Task: estimate the MACE-MPA-0 (machine-learned potential) result for GeHfO4 (space group P4/nbm) (remark: doubtful: the cell and its end members may not have kept one structure).
Answer: energy of mixing from GeO2 and HfO2 in the Pbcn structure -1.156 meV/atom